First-principles data

r2SCAN predicts that Nb3Sn on AlSb(110) has an interfacial energy σ of 0.88 J m⁻². r2SCAN gives a film of Ti₃Cu₄ on ZnSe(001) an interfacial energy σ of -0.23 J m⁻². r2SCAN gives a film of SrSi on Si(111) an interfacial energy σ of 0.49 J m⁻². r2SCAN predicts that a film of PtPb₄ on O-terminated diamond(100) has an interfacial energy σ of -1.77 J m⁻². r2SCAN gives a film of Y₃Si₅ on GaSb(100) an interfacial energy σ of 0.36 J m⁻². r2SCAN gives a film of NbIr on SiGe(110) an interfacial energy σ of 0.40 J m⁻². r2SCAN gives a film of La₅Si₃ on Si(100), with Al segregated at the interface an interfacial energy σ of 0.13 J m⁻². r2SCAN gives a film of TiSi on InGaAs₂(110) an interfacial energy σ of 0.70 J m⁻². r2SCAN gives a film of HfNi₂Si₂ on ZnO(0001̄) an interfacial energy σ of -2.63 J m⁻². r2SCAN gives Lu3Si5 on InGaP2(001) an interfacial energy σ of 0.01 J m⁻². r2SCAN gives Ba on InAs(001) an interfacial energy σ of -3.28 J m⁻². r2SCAN gives a film of Ag on Ga₂AsSb(001) an interfacial energy σ of 0.64 J m⁻². r2SCAN predicts that a film of TaIr₃ on β-Ga₂O₃(100) has an interfacial energy σ of 2.10 J m⁻². r2SCAN gives MoPt2Si3 on BeTe(001) an interfacial energy σ of 1.23 J m⁻². r2SCAN gives a film of Hf₂Ga₃ on AlGaN₂(0001) an interfacial energy σ of 0.56 J m⁻². r2SCAN predicts that a film of Nb₃Au on β-Ga₂O₃(001) has an interfacial energy σ of -0.86 J m⁻². r2SCAN gives a film of W₂B on InGaP₂(001) an interfacial energy σ of 1.27 J m⁻². r2SCAN predicts that a film of Al on InAlAs₂(001) has an interfacial energy σ of 0.89 J m⁻². r2SCAN gives a film of CuAl on c-BN(110) an interfacial energy σ of 3.45 J m⁻². r2SCAN gives a film of VRh₃ on AlN(0001) an interfacial energy σ of 2.37 J m⁻². r2SCAN predicts that a film of Yb₃Ge₅ on AlGaN₂(101̄0) has an interfacial energy σ of 1.20 J m⁻². r2SCAN gives Ta2Si on Si(111), with segregated C an interfacial energy σ of 1.52 J m⁻². r2SCAN gives a film of MgPd on BP(001) an interfacial energy σ of 0.90 J m⁻². r2SCAN gives YPb3 on Ga2AsP(110) an interfacial energy σ of -0.06 J m⁻².